When the neutral Li interstitial (Li_{i}) in Pt5S4Se6 in P3m1 (60-atom cell) is calculated with optB88-vdW, the theoretical gap between the highest occupied and lowest unoccupied levels is 0.000 eV.
We ran HSEsol on an O atom occupying an As lattice site (OAs) (site 1 of 7) in indium aluminum arsenide In3Al4As7 in Cm (1 in 21) and found that its theoretical gap between the highest occupied and lowest unoccupied levels is 0.000 eV.
When a neutral P-on-In antisite (PIn) (site 1 of 3) in indium aluminum phosphide InAlP2 in Cm (36-atom cell) is calculated with HSE06, the theoretical gap between the highest occupied and lowest unoccupied levels is 1.056 eV.
When Sr substituting for K (next to 3 Bi and 6 K) in RbK2Bi in P-6m2 (1 in 12) is calculated with HSE06 (remark: doubtful: the moment doesn't fit the electron count, so bands are partly filled on this k-mesh), the theoretical gap between the highest occupied and lowest unoccupied levels is 0.000 eV, the net μ_spin per cell is 0.750 Bohr magnetons and the maximum site-projected spin moment is 0.080 Bohr magnetons.